Q: What does HSE06 on r2SCAN geometries give for SiC in F-43m (stretched along [100] with all other stress components relaxed to a constant 2 GPa hydrostatic tension, stress and strain in excess of their hydrostatic values) (remark: not checked against measurements)?
A: The estimated ideal tensile strength σ_ideal at the r2SCAN peak-stress strain is 103.1 GPa.

Q: What does RPBE//rev-vdW-DF2 give for the reaction Al(CH3)2Cl* → Al(CH3)Cl* + CH3* on Al-terminated RuAl(100) precovered with 2.5 Me-amd per nm² (1.61 nm² cell, Me-amd: N,N'-dimethylacetamidinate) (remark: the layer rearranges into a higher form than its reference, and a lower one may exist; the clean surface's cell may differ in width)?
A: The transition-state destabilization relative to the clean surface, both energies referenced to the gas (positive = less stable) is 1.51 eV.

Q: What does r2SCAN give for Al on Zn's site next to Mg on Zn's site in wurtzite ZnO in P63mc (charge +1, Cs symmetry, local vibrational mode: the 4th highest of 9, mostly of atoms other than the defect's Al and Mg) (remark: its lab check passed, but had no case like this)?
A: The harmonic vibrational wavenumber is 660 cm^-1.

Q: What does RPBE//r2SCAN+rVV10 give for the etch reaction MgF2(s) + 2 iPrOH(g) → Mg(OiPr)2(g) + 2 HF(g) of crystalline MgF2 in P42/mnm (remark: only r2SCAN+rVV10 has a lab check's verdict)?
A: The overall reaction energy, normalised to the number of atoms removed is 4.48 eV.

Q: What does harmonic transition-state theory on optB88-vdW//rev-vdW-DF2 give for the reaction Co(acac)2* → Co(acac)* + acac* on Si-terminated CoSi2(111) precovered with 2.7 acac per nm² (1.49 nm² cell, acac: acetylacetonate) (remark: the same calculation in rev-vdW-DF2 missed its lab check on clean surfaces' barriers; an adsorbed state may be short-lived; the barrier may be far too high, as the path may not begin at the reactant's lowest pose; the layer rearranges into a higher form than its reference, and a lower one may exist; the search may have missed a lower arrangement of the layer; may be too fast, as any rise to the separated fragments isn't counted)?
A: The log₁₀ of the forward rate constant kf (s⁻¹) at 200 °C is -8.2, the log₁₀ of the forward rate constant kf (s⁻¹) at 300 °C is -5.0 and the log₁₀ of the forward rate constant kf (s⁻¹) at 400 °C is -2.8.

Q: What does ωB97M-V/SMD//B3LYP-D4 give for the aqueous cleavage of the In-O bond of In(OH)2(H2O)-OIn(OH)2(H2O) (a cluster model of In2O3) by HF2⁻ with NH4⁺ (3 further explicit waters, etchant at 1 mol/L, its parts already together, a path on which the metal first binds the new group) (remark: this method missed its lab check; includes the metal's uptake of water; the metal may hold too few waters; forms with a further bridge, which can be much lower, were left out)?
A: The Gibbs free energy of the product complex relative to the separated reactants at 25 °C is -57.8 kJ mol⁻¹.

Q: What does HSE06 give for Ti on Mg's site next to interstitial H in MgO in Fm-3m (charge -1, spin 1, about C3v symmetry, nucleus: Mg with 1 H at 1.79 Å and 6 O at 2.12 to 2.24 Å, 2.84 Å from the atom with the most spin, mean of 3 alike) (remark: the isotropic part lacks core polarization)?
A: The ²⁵Mg A-tensor eigenvalue closest to zero is 0.00 MHz, the intermediate-magnitude principal value of the ²⁵Mg hyperfine tensor is 0.05 MHz and the magnesium-25 hyperfine interaction along the principal axis of strongest coupling is -0.88 MHz.

Task: estimate the G0W0@ωB97X-D3(BJ)//ωB97X-D3(BJ) result for gaseous Ge(SH)2 (name: bis(sulfanyl)germanium).
Answer: ionisation energy of occupied level 1, counted from the highest, degenerate levels grouped 9.4 eV, ionisation energy of occupied level 2, counted from the highest, degenerate levels grouped 9.7 eV, ionisation energy of occupied level 3, counted from the highest, degenerate levels grouped 10.8 eV, ionisation energy of occupied level 4, counted from the highest, degenerate levels grouped 11.5 eV, ionisation energy of occupied level 5, counted from the highest, degenerate levels grouped 13.5 eV and ionisation energy of occupied level 6, counted from the highest, degenerate levels grouped 14.1 eV

Q: What does DD-PBE0 on HSE06 geometries give for the complex formed by Al incorporated on the Si sublattice and Y incorporated on the Zr sublattice in zircon (ZrSiO4) (charge -1, spin 1/2, about Cs symmetry, nucleus: Si with 4 O at 1.61 to 1.63 Å, 4.02 Å from the atom with the most spin)?
A: The Voronoi spin population of the atom is 0.000 electrons.

Q: What does r2SCAN+rVV10//rev-vdW-DF2 give for the reaction of adsorbed Zn(C2H5)2 with adsorbed WCl5 to form adsorbed Zn(C2H5)2Cl and WCl4 on W(110) (remark: the same calculation in rev-vdW-DF2 missed its lab check; only an estimate, as no saddle converged; the top lies below the separated reactants or products)?
A: The E_act vs. separately adsorbed reactants is 0.73 eV.

Q: What does r2SCAN+rVV10 give for polar orthorhombic (Pca21) Hf0.5Zr0.5O2 with Y on 12.5% of the cation sites and compensating vacancies on 3.12% of the O sites (+2% biaxially strained (111) film, disorder represented by a single Hf14Zr14Y4O62 SQS, concerted polarization flip via Pbcm as the oxygens pass between cations from one side of their plane to the other) (remark: not checked against measurements; the polar phase is strongly distorted)?
A: The polarization reversal barrier is 186.0 meV per formula unit, the ΔE between final and initial polarization states, E_final − E_initial, with dopants kept on their original sites is 19.0 meV per formula unit, the spontaneous polarisation along c, taken as half the switched charge is 73.8 μC/cm2 and the out-of-plane spontaneous polarization is 41.7 μC/cm2.

Q: What does RPBE//r2SCAN+rVV10 give for the reaction O-Hf(C5H5)(NMe2)2* + O → O-HfO(C5H5)(NMe2)* + NMe2 (ligand's substitution by a radical; following O-H* + HfCp(NMe2)3 → O-Hf(C5H5)(NMe2)2* + HNMe2; the grafted Hf is bonded to two O of the surface) on hydroxylated monoclinic HfO2(-111), with 2.3 terminal OH and 2.3 bridging OH per nm² (1.31 nm² cell) (remark: not checked against measurements; other bonds change too)?
A: The reaction energy after desorption of the gaseous product, relative to the separated reactants is -3.89 eV.

Q: What does harmonic transition-state theory on optB88-vdW//rev-vdW-DF2 give for the reaction MoOCl4* + SiCl3* → MoOCl3* + SiCl4* on Si-terminated Mo5Si3(110) (remark: the same calculation in rev-vdW-DF2 missed its lab check on barriers; a bond is so stretched that an adsorbate may be little more than its pieces; the barrier may be too low, as DFT didn't follow the whole path; a much lower path may exist)?
A: The log10 of the reverse rate constant in s⁻¹ at 300 °C, per site at unit coverages is 3.7.

Task: estimate the r2SCAN on r2SCAN+rVV10 geometries result for intact adsorbed HfF4 on OSiMe3- and OH-terminated amorphous SiO2 (2.1 and 2.1 per nm², respectively) (coverage = 0.69/nm2) (remark: one small patch, and a learned potential made the glass; the surface is metastable, as it has a lower form).
Answer: change in the vacuum energy level from the adsorbate-free to the adsorbate-covered surface 0.50 eV

Task: estimate the HSE06 on r2SCAN geometries result for O_i at the Ga-terminated core of the 90° Shockley partial in GaSb in F-43m (Burgers vector 1/6⟨112⟩, line along ⟨110⟩, glide plane (111), core structure: glide set, with the double-period reconstruction, one defect per 17.3 Å of line) (remark: the same calculation in r2SCAN missed its lab check in Si; an electronic state is unsure).
Answer: defect–dislocation binding energy at EF = EV + 0.1 eV, positive for attraction 1.31 eV and defect–dislocation binding energy at EF = EV + 0.68 eV, positive for attraction 1.08 eV

Task: estimate the DD-PBE0 on r2SCAN geometries result for one extra Y atom in carbon-doped silicon oxide (SiCOH) with a 1:3 methyl-to-Si ratio (q = +1, midgap Fermi level, mean over the most stable site in each supercell) (remark: not checked against measurements; the glass is a bond-switching model).
Answer: solution energy with a gas-phase Y atom as reference -5.23 eV

Q: What does r2SCAN+rVV10 give for the reaction O-H* + Al(iBu)3 → O-Al(iBu)2* + isobutane (first ligand exchange) on (0001) surface of α-Al2O3, hydroxylated with 15.3 bridging OH per nm² (cell area 1.37 nm²) (remark: charges from the smooth valence density)?
A: The net Bader charge of the reacting H at the TS is 0.54 e, the net Bader charge of the reacting Al at the TS is 2.35 e and the net Bader charge of the reacting C at the TS is -0.47 e.

Task: estimate the RPBE//r2SCAN+rVV10 result for the removal of one surface atom as NH3(g) on rearranged bare β-Si3N4(0001) after HF adsorption to a coverage of 2.7 nm⁻² (1.50 nm² supercell) (remark: not checked against measurements; a rebuilt layer, which a real surface needn't reach; an upper bound).
Answer: energy cost of removal at the easiest site found, with any ligands abstracted from the surface 8.64 eV

Task: estimate the LAK on r2SCAN geometries result for a hydroxyl's H at interstitial H (charge -1; with two electrons trapped on metals) in a-InZnO (In:Zn = 1:5) (remark: such values missed their lab check, which had only other elements; a learned potential made the glass; most sites may ionize in a larger cell; some sites include a lasting rearrangement of the glass; most sites are probably less stable than at charge +1).
Answer: average absolute value of C_Q(²H) across 24 sites 0.218 MHz, min. absolute ²H QCC (C_Q, 24 sites) 0.140 MHz, unsigned quadrupolar coupling C_Q of the ²H nucleus, greatest value among 24 sites 0.301 MHz, 1σ spread in the magnitude of C_Q(²H) across 24 sites 0.048 MHz, ²H C_Q magnitude (mean of the 8 sites on O bonded to 1 In and 2 Zn) 0.207 MHz and average absolute quadrupolar coupling constant C_Q of H-2, 3 sites with its O bonded to 2 Zn 0.215 MHz

Task: estimate the PBEsol ΔSCF on r2SCAN+rVV10 geometries result for a surface Ga atom (bonded to 5 O; 1.7 Å below the adsorbate-free surface's top heavy atom) beside reacted ZnEt2 (split into C2H5Zn (on Ga and O) and C2H5 (on Ga)) on β-Ga2O3 (010) surface without adsorbates (coverage = 0.73/nm2) (remark: its lab check passed, but had no case like this; the surface is metastable, as it has a lower form; other products may be lower).
Answer: Ga 2p3/2 core-level shift with respect to the substrate line 0.40 eV

Q: What does rev-vdW-DF2 give for TiF4* + H* → TiF3* + HF* on Ti5Si3(0001) (Si/Ti termination) (remark: this method puts whole depositions too far uphill; the program warned about an electronic state)?
A: The ΔE_rxn (species adsorbed separately) is 2.15 eV.

Q: What does PBEsol give for a 2-atom Nb cluster supported on H-covered Ru(0001) (one full layer of H, all in fcc hollows) (lowest-energy structure found, unreacted with the surface) (remark: the same calculation in r2SCAN+rVV10 missed its lab check; rests on an intact structure that is metastable against reacting with the surface)?
A: The −E_form per atom of the adsorbed cluster, relative to isolated adatoms (positive = stable) is -0.21 eV, the E_detach (one atom to an isolated adatom) is -0.41 eV and the per-atom energy with the bulk metal as zero is 1.81 eV.

Task: estimate the harmonic transition-state theory on r2SCAN+rVV10//rev-vdW-DF2 result for *Rh(CH2CHCH2)(CO)2 → *Rh(CH2CHCH)(CO)2 + *H on Rh(111) predosed with oxygen to 7.9 atoms nm⁻² (supercell area of 1.01 nm²) (remark: the same calculation in rev-vdW-DF2 missed its lab check on clean surfaces' barriers; the layer rearranges into a higher form than its reference, and a lower one may exist; the barrier may be too high, as the path starts above the reactants' lowest state; the search may have missed a lower arrangement of the layer; the slab's lower magnetic state isn't used; may be too fast, as any rise to the separated fragments isn't counted).
Answer: log₁₀ of the forward rate constant kf (s⁻¹) at 200 °C -2.3, log₁₀ of the forward rate constant kf (s⁻¹) at 300 °C 0.4 and log₁₀ of the forward rate constant kf (s⁻¹) at 400 °C 2.4

Q: What does rev-vdW-DF2 give for the sublimation Ga2(NHtBu)2(NMe2)4(s) → Ga2(NHtBu)2(NMe2)4(g) (molecular solid in P21/c, primitive cell of 2 formula units, assumed to pack like the corresponding aluminum compound) (remark: this method missed its lab check on differences between like compounds; this functional's sublimation energies depend on the pseudopotentials)?
A: The electronic sublimation energy (no vibrational corrections) is 138.1 kJ mol⁻¹, the sublimation enthalpy at 298 K, estimated as the static lattice energy magnitude minus 2RT is 133.1 kJ mol⁻¹, the cohesive energy of the crystal relative to unrelaxed molecules is 139.4 kJ mol⁻¹ and the energy change upon gas-phase geometry optimization of a molecule extracted from the crystal is -1.3 kJ mol⁻¹.